Simulation summary

| crystal | system | method | remark | result |
|---|---|---|---|---|
| self-adatom on Rh(111) precovered with 7.9 O atoms nm⁻² | 1.01 nm² of surface per periodic cell | rev-vdW-DF2 | this method missed its lab check on clean surfaces; the layer rearranges into a higher form than its reference, and a lower one may exist; the search may have missed a lower arrangement of the layer | formation energy (against Rh(s)) 1.67 eV; change in adsorption energy from the clean surface (positive if weaker) 0.13 eV |
| Rh(C2H5) adsorbed on Al/Rh-terminated RhAl(110) | - | optB88-vdW//rev-vdW-DF2 | the same calculation in rev-vdW-DF2 missed its lab check | formation energy (against Rh(s), CH4(g) and H2(g)) 1.79 eV |
| atomic carbon adsorbed on ruthenium (0001) with oxygen preadsorbed at 11.8 atoms/nm² | 1.02 nm² of surface per periodic cell | rev-vdW-DF2 | this method missed its lab check on clean surfaces | formation energy (against CH4(g) and H2(g)) 2.78 eV; change in adsorption energy from the clean surface (positive if weaker) 1.67 eV |
| Al(N(CH3)2)Cp adsorbed on Al/Sc-terminated Al3Sc(111) | - | rev-vdW-DF2 | this method missed its lab check | formation energy (against Al(s), CH4(g), NH3(g) and H2(g)) 5.83 eV |